Relaxed structures from a DFT study of an O vacancy near the interface of orthorhombic Hf0.5Zr0.5O2(100) on amorphous Al2O3

They can include metastable forms and reference structures, such as a clean host or a free molecule. Learned potentials proposed many of the starting structures, and made any amorphous part.

A reaction's end (Al54H2Hf25O180Zr25), relaxed in HSE06:
286
Lattice="11.3069 0 0 0.0483 11.343 0 0 0 24.4208" pbc="T T T"
O 6.203 1.597 0.095
O 7.108 3.964 0.055
O 3.614 8.174 0.111
O 7.53 8.674 0.102
O 4.478 10.776 0.09
O 1.385 3.392 0.171
O 4.698 4.492 0.224
O 8.626 6.104 0.172
O 10.067 10.075 0.389
O 8.96 2.182 0.472
O 11.133 6.46 0.515
O 1.801 10.991 0.515
Zr 6.403 11.111 0.942
Zr 4.141 6.382 1.049
Zr 1.906 1.636 1.134
Zr 8.862 4.249 1.148
Zr 11.093 8.314 1.227
Hf 1.072 5.065 1.415
Hf 9.859 0.62 1.547
Hf 5.534 3.043 1.461
Hf 7.548 7.212 1.502
Hf 3.239 9.732 1.456
O 3.772 1.829 1.802
O 8.146 10.962 1.958
O 10.642 4.049 2.072
O 1.527 8.613 2.071
O 5.92 6.188 2.235
O 9.443 7.927 2.42
O 0.405 1.147 2.485
O 2.79 5.65 2.517
O 5.078 10.221 2.459
O 7.298 3.418 2.561
O 6.046 1.223 2.705
O 3.846 8.008 2.731
O 1.616 3.408 2.789
O 8.359 5.673 2.797
O 10.542 10.299 2.872
O 0.373 6.416 3.096
O 7.093 8.553 3.096
O 2.639 10.956 3.109
O 9.386 1.785 3.201
O 4.873 3.958 3.21
Zr 4.338 0.639 3.721
Zr 8.786 9.658 3.706
Zr 11.14 2.895 3.776
Zr 2.104 7.432 3.784
Zr 6.582 5.133 3.86
Hf 7.552 1.847 4.075
Hf 3.067 4.089 4.112
Hf 9.878 6.372 4.078
Hf 5.321 8.652 4.083
Hf 0.796 10.898 4.098
O 3.185 2.029 4.626
O 7.731 11.123 4.63
O 10.014 4.345 4.668
O 5.449 6.621 4.704
O 0.95 8.865 4.654
O 0.148 1.287 5.118
O 2.411 5.832 5.12
O 9.215 8.107 5.091
O 4.691 10.394 5.11
O 6.936 3.54 5.181
O 5.808 1.3 5.372
O 1.314 3.551 5.412
O 8.098 5.833 5.383
O 3.555 8.126 5.378
O 10.382 10.372 5.448
O 8.845 2.038 5.821
O 4.348 4.307 5.835
O 11.126 6.582 5.814
O 6.629 8.864 5.796
O 2.094 11.099 5.822
Zr 1.943 1.788 6.402
Zr 8.743 4.087 6.413
Zr 4.224 6.367 6.405
Zr 11.001 8.635 6.407
Zr 6.508 10.902 6.387
Hf 9.972 0.619 6.726
Hf 5.489 2.878 6.742
Hf 0.954 5.146 6.727
Hf 7.761 7.425 6.717
Hf 3.252 9.7 6.735
O 3.774 1.729 7.296
O 10.571 3.995 7.309
O 6.077 6.271 7.254
O 1.522 8.606 7.309
O 8.308 10.833 7.318
O 0.448 1.119 7.724
O 2.721 5.676 7.702
O 7.256 3.42 7.757
O 9.523 7.958 7.778
O 5.043 10.212 7.783
O 6.136 1.16 8.033
O 8.446 5.68 7.997
O 3.891 7.961 7.992
O 10.635 10.21 8.044
O 1.599 3.398 8.058
O 9.4 1.779 8.481
O 4.896 3.99 8.484
O 0.373 6.299 8.464
O 7.172 8.528 8.45
O 2.684 10.817 8.488
Zr 4.38 0.59 9.036
Zr 6.625 5.156 9.011
Zr 2.117 7.389 9.007
Zr 11.105 2.864 9.051
Zr 8.843 9.714 9.089
Hf 0.826 10.802 9.304
Hf 7.603 1.847 9.419
Hf 3.093 4.009 9.366
Hf 9.881 6.392 9.371
Hf 5.382 8.582 9.391
O 5.383 6.541 9.815
O 3.188 1.974 9.929
O 0.926 8.8 9.943
O 10.068 4.367 10.004
O 7.708 11.169 9.972
O 2.452 5.744 10.23
O 0.198 1.188 10.287
O 7.031 3.588 10.348
O 9.294 8.118 10.457
O 4.738 10.34 10.483
O 8.062 5.881 10.553
O 3.533 8.069 10.643
O 10.305 10.427 10.644
O 5.732 1.355 10.703
O 1.3 3.49 10.731
O 6.762 8.892 11.006
O 8.898 2.022 11.167
O 4.36 4.237 11.219
O 11.096 6.602 11.229
O 2.117 10.927 11.178
Zr 1.866 1.561 11.518
Zr 4.104 6.278 11.606
Zr 8.632 4.154 11.654
Zr 11.053 8.752 11.682
Zr 6.477 10.869 11.69
Hf 0.789 5.046 11.936
Hf 7.854 7.409 11.965
Hf 3.387 9.542 12.102
Hf 10.008 0.601 12.177
Hf 5.323 2.74 12.221
O 5.915 6.788 12.331
O 3.408 1.963 12.74
O 10.445 4.093 12.679
O 2.396 5.873 12.726
O 8.399 10.709 12.683
O 1.513 8.503 12.781
O 0.376 1.629 12.914
O 7.107 3.395 12.972
O 8.354 5.726 13.111
O 5.18 9.823 13.149
O 11.159 10.347 13.096
O 6.049 0.947 13.189
O 9.696 8.166 13.29
O 3.832 7.683 13.378
O 7.329 8.25 13.8
O 9.428 1.941 13.926
O 1.379 3.825 13.921
Al 5.599 7.755 13.886
O 2.862 10.431 13.896
Al 10.973 2.946 13.964
Al 2.156 7.113 14.029
Al 8.496 9.574 14.059
Al 2.875 2.814 14.208
O 4.409 3.707 14.185
Al 1.221 9.855 14.189
Al 7.926 2.717 14.362
O 0.356 6.279 14.377
Al 7.683 5.715 14.746
Al 10.226 7.23 14.737
Al 6.25 0.407 14.834
O 5.923 6.041 14.786
Al 4.165 9.935 15.037
Al 4.48 5.109 15.21
O 7.507 10.543 15.231
O 2.777 5.763 15.349
O 1.73 8.367 15.259
H 9.625 9.766 15.277
O 8.131 4.125 15.42
Al 0.997 4.92 15.399
O 6.956 1.841 15.487
O 2.236 1.959 15.5
O 5.225 8.504 15.476
O 10.822 3.844 15.606
O 8.895 6.624 15.718
O 0.722 10.826 15.653
O 4.89 0.035 15.802
H 10.793 8.236 15.934
Al 1.587 0.787 16.525
Al 10.952 9.816 16.601
O 3.212 9.936 16.569
Al 9.39 3.932 16.684
Al 8.163 10.317 16.86
O 4.451 4.869 16.966
Al 6.116 8.15 16.973
Al 2.209 8.612 16.96
Al 7.32 1.99 17.181
O 1.173 5.236 17.218
O 7.867 8.624 17.244
O 9.073 2.276 17.301
O 6.647 6.463 17.425
O 9.772 10.804 17.44
Al 2.931 5.651 17.485
Al 4.302 11.021 17.504
O 7.277 0.294 17.72
Al 8.558 6.875 17.663
O 0.406 1.285 17.772
O 3.109 7.367 17.781
O 2.756 0.645 17.866
O 6.458 3.23 17.903
Al 5.945 4.862 17.921
O 0.741 9.157 17.856
O 5.361 9.43 17.911
O 8.998 5.07 17.975
Al 10.046 1.093 18.281
O 10.317 7.14 18.304
Al 0.22 5.852 18.597
O 5.046 0.303 19.004
Al 1.607 1.076 19.18
O 3.112 5.334 19.304
Al 0.052 8.325 19.331
Al 6.881 0.113 19.433
O 1.226 6.987 19.495
Al 5.009 9.222 19.599
O 1.667 2.838 19.739
O 5.853 4.939 19.684
O 7.979 6.807 19.719
O 10.198 2.132 19.783
O 10.854 4.739 19.778
Al 3.066 7.238 19.762
O 3.233 9.201 19.846
O 8.823 0.199 19.92
O 5.002 7.484 19.866
Al 9.047 5.147 19.951
O 0.519 11.175 20.014
Al 3.047 3.87 20.245
O 9.834 8.899 20.158
O 6.829 1.625 20.349
O 4.447 2.826 20.337
O 8.115 3.716 20.314
Al 6.309 6.458 20.349
O 6.424 10.032 20.348
Al 4.416 1.072 20.446
Al 0.083 3.208 20.416
O 2.742 0.541 20.514
Al 6.274 3.374 20.476
Al 8.604 1.999 20.625
Al 10.244 10.584 20.668
Al 2.055 10.231 20.751
O 0.83 8.925 20.986
Al 8.904 7.695 21.148
O 9.32 5.995 21.567
O 3.043 7.164 21.808
O 2.503 4.289 21.936
O 4.988 0.295 21.96
O 7.739 8.71 22.036
O 0.21 2.765 22.127
O 6.418 6.257 22.085
Al 6.31 10.3 22.103
O 6.237 3.517 22.289
O 8.734 2.059 22.395
Al 0.264 8.108 22.422
O 2.781 10.089 22.421
O 10.262 10.565 22.418
O 0.465 6.353 22.451
Al 2.126 5.899 22.644
O 5.296 8.892 22.554
Al 3.595 8.548 22.801
Al 1.783 2.979 22.922
O 9.86 7.981 22.909
Al 3.63 0.136 23.106
Al 6.59 7.782 23.114
Al 10.054 5.999 23.297
O 2.722 1.598 23.393
Al 7.301 2.495 23.404
Al 10.177 2.47 23.417
Al 6.055 4.98 23.408
Al 8.833 9.577 23.411
O 7.411 10.864 23.393
O 10.029 4.224 23.781
O 0.798 8.943 23.84
Al 0.225 10.678 23.825
O 11.125 1.094 24.233
O 5.92 6.686 24.338
O 2.421 5.825 24.373
